{"compound": "ordered Mg0.25Zn0.75Se", "space_group": "P-43m", "system": "O_Se defect, an ordered alloy, with the pure elements as reservoirs", "method": "r2SCAN with HSE06 band edges", "remark": "not checked against measurements", "formation energy for EF in the middle of the band gap [eV]": -0.82, "stable charge state q at midgap EF [e]": 0.00}
{"compound": "hydroxylated monoclinic ZrO2(-111), with 4.5 bridging OH per nm²", "system": "C atom (in C2H6NZr; bonded to 3 H and N; one of 2 alike) of the adsorbed product of the step O-H* + (O)2Zr(NMe2)2* → (O)3Zr(NMe2)* + HNMe2 (earlier: Zr(NMe2)4 binds at O-H and loses NMe2 as HNMe2, then the grafted group loses NMe2 as HNMe2 to another O-H), coverage 0.75 per nm²", "method": "HSE06 ΔSCF on r2SCAN+rVV10 geometries", "remark": "not checked against measurements; the product may have lower forms", "C 1s core-level binding-energy shift relative to C bonded to 3 H and N in gaseous Zr(NMe2)4, averaged over 8 such atoms [eV]": -0.86}
{"compound": "an O vacancy near the interface of HfO2/SiO2 on Si0.75Ge0.25(001) strained to Si", "system": "2.6 Å into the amorphous SiO2 from interface 1, the upper (001) face of Si0.75Ge0.25 against SiO2, total charge 0, reaction: among the atoms of Si-Si + H2O, a step that breaks Si-H and O-H and forms Si-H and O-H", "method": "DFT-HSE06", "remark": "one path at one site in one model; not checked against measurements", "reaction energy (negative = exothermic) [eV]": 0.00}
{"compound": "cluster of 3 Rh atoms on the bare monoclinic WO3(001) surface", "system": "lowest form found, unreacted with the surface", "method": "DFT-PBEsol", "remark": "the same calculation in r2SCAN+rVV10 missed its lab check; the flat form isn't level", "energy per atom to break the cluster up completely into isolated adatoms on the surface [eV]": 0.34, "energy per metal atom referenced to the bulk phase of the metal [eV]": 2.42, "Eb/n relative to isolated gas-phase atoms (positive = bound) [eV]": 4.26}
{"compound": "silicon carbodiimide nitride (Si2CN4)", "space_group": "Aea2", "system": "Ta_Si defect", "method": "r2SCAN with HSE06 band edges", "remark": "spin-orbit coupling matters here, and is left out; less sure for a partly filled d or f shell; a charge may not be stable; an unsure finite-size correction; the carriers may be the host's own; the host's gap may be too narrow; this method missed its lab check", "trap level Et − Ev (2-/3-) [eV]": 5.68, "trap depth Ec − Et (2-/3-) [eV]": 0.09}
{"compound": "amorphous ZrF4", "system": "top Zr atom (originally bonded to 6 F) carrying 4 OCH3 (the surface has 4 F fewer), 1.39 nm² cell", "method": "r2SCAN+rVV10", "remark": "a state may be metastable; one site of one small amorphous model", "Bader charge of the Zr atom [e]": 2.74, "total Bader charge of the ligands [e]": -2.39, "outward displacement Δz of the zirconium atom [Å]": -0.15, "shortest Zr–surface bond length [Å]": 2.10, "residual coordination number of the Zr atom to the surface": 3}
{"compound": "monoclinic hafnia", "system": "La_Hf-C_O pair, charge 0, spin 1/2, on the O site with 4 Hf at a mean 2.20 Å, about C1 symmetry, nucleus: La with 6 O at 2.24 to 2.45 Å and 1 C at 2.56 Å, part of the defect, 2.56 Å from the atom with the most spin", "method": "r2SCAN on HSE06 geometries", "remark": "the isotropic part lacks core polarization", "A_iso(¹³⁹La) [MHz]": 7.27, "lanthanum-139 axial hyperfine parameter b (with A∥ = a + 2b) [MHz]": 19.9}
{"compound": "In-Ga-Zn oxide (amorphous, 2:1:3 metal atomic ratio)", "system": "36 Zn atoms, defect-free, quenched sample 4", "method": "LAK on r2SCAN geometries", "remark": "such values missed their lab check; a learned potential made the glass", "mean absolute ⁶⁷Zn NQCC (C_Q) over all Zn nuclei [MHz]": 19.2, "mean absolute value of C_Q (e²qQ/h) for ⁶⁷Zn in the 28 ZnO4 polyhedra [MHz]": 19.5, "mean absolute value of C_Q (e²qQ/h) for ⁶⁷Zn in the 8 ZnO5 polyhedra [MHz]": 18.3}
{"compound": "α-aluminum oxide", "space_group": "R-3c", "system": "Ag_Al defect, charge -1, spin 1/2, about C1 symmetry, nucleus: Al with 6 O at 1.82 to 2.01 Å, 2.83 Å from the atom with the most spin", "method": "r2SCAN on HSE06 geometries", "²⁷Al CQ [MHz]": 1.89, "spin-up minus spin-down electron count in the atom's Voronoi cell [electrons]": -0.002}
{"compound": "aluminum-doped Hf0.25Zr0.75O2 in the polar Pca2_1 phase, Al on 12.5% of cation sites with compensating V_O on 3.12% of O sites", "system": "stress-free, one quasi-random Zr21Hf7Al4O62 cell", "method": "r2SCAN+rVV10", "remark": "a more distorted form of the stress-free polar phase is lower", "average clamped static dielectric constant": 29.2, "εa at fixed strain (static, long axis)": 20.8, "constant-strain static dielectric constant, b-axis component": 26.9, "static dielectric constant along the polar c axis at fixed strain": 39.8}
{"compound": "Mg at the coincidence interface of Rh(111) with cubic (3C) SiC(111) terminated by Si", "system": "substituting for Rh 1.0 Å from the interface plane, one solute atom per 0.75 nm², matched at 4:3 surface cells, rotated by 30°, SiC strained by 0.7% and 0.7%", "method": "DFT-r2SCAN", "remark": "not checked against measurements; an idealized interface, with no sites tried inside the SiC", "segregation energy relative to a substitutional site in bulk Rh (negative = favorable segregation) [eV]": -0.33}
{"compound": "ZrSiO4", "space_group": "I41/amd", "system": "N on O's site next to Y on Zr's site, in its lowest form at each charge", "method": "DFT-r2SCAN", "remark": "the pair may not be bound; the supercell may bias an open shell's anisotropy; not checked against measurements", "formation energy shift per percent of tensile biaxial (001) strain, q = -1, at EF = EV [meV/%]": -191, "dE_f/dε for uniaxial stress ∥ [100] (ε > 0 in tension, q = -1, EF = E_VBM, min. over orientations) [meV/%]": -113, "strain coefficient of the formation energy (tension positive) for uniaxial loading along [100] with free lateral relaxation, most positive over orientations, charge -1, Fermi level at EV [meV/%]": -70}
{"compound": "amorphous In-Ga-O with In:Ga = 1:1", "system": "O atom (bonded to 2 In and 1 Ga; to 3 In and 1 Ga without the defect; 3.09 Å from the defect) at an O vacancy (charge +2; the missing O was bonded to 1 In and 2 Ga; nearest metals Ga at 1.8 Å, Ga at 2.3 Å, In at 2.5 Å, In at 3.1 Å and In at 3.4 Å)", "method": "HSE06 on r2SCAN geometries", "remark": "such values missed their lab check; a learned potential made the glass", "C_Q(¹⁷O) [MHz]": 4.96}
{"compound": "initially bare MgO(100), then modified (O replaced by 2 F: 8.5 per nm²)", "system": "recoil ejection of MgF from the surface, kick along the outward normal to the group MgF as a whole with ligands that it shared with its neighbours, which has 3 Mg-F, 1 Mg-O and 1 F-Mg bonds to the surface and whose Mg is outermost, 1.41 nm² cell at 0 K, one trajectory after a recoil of 9.7 eV, the departing fragment being the kicked atoms with any ligands that hung on them, less any that have broken away", "method": "r2SCAN molecular dynamics", "Δz of the departing fragment at 8.3 fs [Å]": 0.53, "Δz of the departing fragment at 17.18 fs [Å]": 1.05, "Δz of the departing fragment at 26.19 fs [Å]": 1.51, "Δz of the departing fragment at 37.92 fs [Å]": 2.01, "Δz of the departing fragment at 53.57 fs [Å]": 2.53, "Δz of the departing fragment at 74.62 fs [Å]": 3.03}
{"compound": "zinc-blende CdTe", "space_group": "F-43m", "system": "C on Cd's site", "method": "r2SCAN+rVV10", "Q_Bader(C), q = +2 [e]": -0.79, "Q_Bader(C), q = +1 [e]": -0.62, "Q_Bader(C), q = 0 [e]": -0.47}
{"compound": "the reaction H2* → 2 H* on Al/Cu-terminated η2-CuAl(001) (axes b < c < a)", "method": "optB88-vdW//rev-vdW-DF2", "remark": "the same calculation in rev-vdW-DF2 missed its lab check", "transition-state energy relative to the adsorbed reactant [eV]": 0.47, "transition-state energy referenced to the vapor-phase reactant [eV]": 0.40}
{"compound": "one Cl guest atom on free-standing monolayer 1H-MoS2 with a top-and-bottom pair of V_S (closest possible)", "system": "at the transition state for passing through", "method": "r2SCAN+rVV10", "remark": "bonds of the sheet break open; within the noise", "3rd highest guest frequency from a partial Hessian with the sheet frozen, negative if imaginary [cm⁻¹]": -95}
{"compound": "In-Ga-Zn oxide (amorphous, 2:1:2 metal atomic ratio)", "system": "O atom (bonded to 3 In and 1 Zn; 2.71 Å from the defect) at an O vacancy holding two H (charge 0; as two H on metals; the missing O was bonded to 3 In and 1 Zn; nearest metals In at 2.0 Å, Zn at 2.1 Å, In at 2.2 Å, In at 2.3 Å and Zn at 3.6 Å)", "method": "DFT-r2SCAN", "remark": "not checked against measurements; a learned potential made the glass; with the core hole its sign may differ", "O 1s BE shift (initial state only) vs. mean O BE of the defect-free film [eV]": -0.27, "initial-state O 1s core-level binding energy shift relative to the same atom in the defect-free structure [eV]": 0.08}
{"compound": "4H-silicon carbide", "system": "Ga_Si-Ga_Si pair, in its lowest form at each charge", "method": "DFT-HSE06", "remark": "the pair may not be bound; not checked against measurements", "minimum principal component of the elastic dipole tensor, charge state -2, Fermi level at the valence band maximum (positive for expansion) [eV]": 10.7, "middle eigenvalue of the elastic dipole tensor, charge state -2, EF at the valence band maximum (positive for lattice expansion) [eV]": 11.4, "highest elastic dipole principal value for the defect with charge -2, Fermi level at the top of the valence band (expansion positive) [eV]": 19.2}
{"compound": "Br at the Σ5 symmetric tilt grain boundary on the (310) plane with [001] tilt axis in fcc Cu", "system": "one solute atom per 0.81 nm²", "method": "DFT-r2SCAN", "remark": "not checked against measurements", "FS segregation energy with the solute in its most stable site on either fracture surface, substitutional site in bulk Cu as zero (negative = bound) [eV]": -4.61}
{"compound": "amorphous In-Ga oxide (In:Ga = 1:5)", "system": "O atom (of a hydroxyl; neighbours Ga at 1.86 Å (which has 4 O), Ga at 1.96 Å (5 O); H at 0.982 Å; 0.98 Å from the defect) at interstitial H (charge +1; as a hydroxyl; nearest metals Ga at 2.3 Å, Ga at 2.4 Å, Ga at 2.5 Å, Ga at 2.8 Å and Ga at 3.4 Å), 1 eV broadening, energy scale calibrated to ZnO's measured peak", "method": "r2SCAN with half a core hole", "remark": "not checked against measurements; a learned potential made the glass; includes a lasting rearrangement of the glass", "O K-edge XAS peak cross-section (1st of 2 peaks) [Mb]": 1.12, "O K-edge absorption cross section at the 2nd of 2 peaks [Mb]": 1.18}
{"compound": "gaseous TaPhF4", "system": "name: tetrafluoro(phenyl)tantalum", "method": "binary-encounter-Bethe (BEB) theory on G0W0 levels//ωB97X-D3(BJ)", "remark": "not checked against measurements", "maximum total electron-impact ionization cross section [Å²]": 21.6, "electron energy at the ionization cross section maximum [eV]": 88}
{"compound": "H-terminated diamond(111), with one H on each top C atom", "system": "ordered monolayer of the alkene C8H8 (C-H* + R-CH=CH2 → C-CH2CH2R*, R = phenyl), 4.56 molecules per nm², 2 per cell", "method": "optB88-vdW on rev-vdW-DF2 geometries", "remark": "not checked against measurements", "monolayer formation energy per molecule from the uncoated substrate and the vapor (negative values favorable) [eV]": -0.78}
{"compound": "a (110) superlattice of perovskite BaTiO3 and BaSnO3", "system": "3 and 1 cation planes in turn, stress-free, space group Pmm2, pseudocubic axes a ≤ b, single domain at 0 K and fixed strain", "method": "DFT (LDA)", "remark": "the same calculation in r2SCAN+rVV10 missed its lab check; the cell is polar, so this may be a frozen ferroelectric's response", "⟨εs⟩": 66.8, "static dielectric constant along the stacking direction": 61.3, "a-axis static dielectric constant": 86.5, "static permittivity εb": 86.5, "static relative permittivity along the c axis": 27.4}
{"compound": "MoF6 adsorbed on B-precovered Mo(110) with 23.2 B atoms per nm²", "system": "1.12 nm² cell", "method": "rev-vdW-DF2", "shortest F-B distance (adsorbate F, surface B) [Å]": 1.42, "length of the longest Mo-F bond within the adsorbed species [Å]": 2.27}
{"compound": "a single Cu adatom on Al(111) with Zn in a quarter of its top layer", "method": "r2SCAN+rVV10", "remark": "the added element's arrangement is assumed", "nearest-neighbor Al distance at the saddle point of the minimum-barrier hop [Å]": 2.32, "height h at the TS of the most favorable hop, above the top atom of the clean surface [Å]": 1.56, "magnitude of the adatom's Hirshfeld spin moment at the transition state of the lowest-barrier hop [μB]": 0.00}
{"compound": "bare anatase TiO2(101)", "system": "ordered monolayer of the phosphonic acid C7H9O3P (R-PO(OH)2 → RPO3H* + H*, R = benzyl, H* on a surface anion)", "method": "BEEF-vdW on rev-vdW-DF2 geometries", "remark": "not checked against measurements; a small difference, which magnifies errors; at one density or more, protons moved, so the layer isn't quite the equation's product", "differential reaction energy per molecule from 2.58 to 3.45 molecules/nm² (negative = favorable) [eV]": -2.0, "differential reaction energy per molecule from 3.45 to 5.17 molecules/nm² (negative = favorable) [eV]": 0.7}
{"compound": "Si on Ga's site near the interface of Si3N4 on the polar faces of GaN", "system": "5.9 Å into the GaN from interface 1, the Ga face, (0001), of GaN against Si3N4", "method": "DFT-r2SCAN", "remark": "one site in one model; shallow levels aren't counted", "stable charge state q for EF anywhere in the GaN band gap [e]": 1}
{"compound": "slab model of the orthorhombic Pca21 Hf0.5Zr0.5O2 (011) surface (free-standing, 8 cation layers)", "system": "polar axis c, Hf and Zr in alternate planes, 1×2 cell, with 3 × (OH⁻ added on the positive face and H⁺ added on the negative face) per 75 Å² cell", "method": "LDA on r2SCAN+rVV10 geometries", "remark": "not checked against measurements; includes the effect of the field from its faces' net charge; the bare film is only metastable; it may have no barrier to the lower form; only metastable", "reaction energy ΔE per +/− charge pair deposited on the surfaces of the adsorbate-free slab, with H2O as reactant (negative if downhill) [eV]": -2.714}
{"compound": "dimolybdenum carbide (Mo2C)", "space_group": "Pbcn", "system": "Na impurity, rich limits set by the pure elements or spontaneous vacancies, ignoring other compounds", "method": "DFT-r2SCAN", "remark": "not checked against measurements", "Q_int (equilibrium, Mo-rich, from the most stable site) [eV]": 4.86, "Q_int (equilibrium, C-rich, from the most stable site) [eV]": 5.11}
{"compound": "AlPt", "space_group": "P2_13", "system": "free-standing (100) slab, 1.22 nm thick,, 10 atomic layers, both faces Al/Pt-terminated and cut 0.92 Å above the next Al/Pt layer, with 4.2 Cl atoms/nm² adsorbed in an ordered layer on the top face, 300 K, current along the less conductive in-plane <100> axis", "method": "PBEsol + non-self-consistent spin-orbit coupling on rescaled r2SCAN geometries", "remark": "not checked against measurements", "width-normalised ballistic conductance for a chemical potential shift of -0.2 eV [G₀/nm]": 4.60, "width-normalised ballistic conductance for a chemical potential shift of -0.1 eV [G₀/nm]": 3.41, "width-normalised ballistic conductance for a chemical potential shift of +0.1 eV [G₀/nm]": 4.07, "width-normalised ballistic conductance for a chemical potential shift of +0.2 eV [G₀/nm]": 4.05}
{"compound": "InGaZnO4", "space_group": "P2/m", "system": "Li on Zn's site next to Mg on Zn's site, Ga and Zn ordered in rows, charge 0, spin 1/2, about C1 symmetry, nucleus: In with 6 O at 2.14 to 2.26 Å, 3.11 Å from the atom with the most spin", "method": "DFT-HSE06", "quadrupolar coupling constant CQ of ¹¹⁵In [MHz]": 209, "nuclear quadrupole coupling asymmetry η": 0.57, "spin-up minus spin-down electron count in the atom's Voronoi cell [electrons]": -0.003, "s-orbital spin population in the atom's PAW sphere [electrons]": -0.001, "site-projected net spin of p character (PAW sphere) [electrons]": -0.002}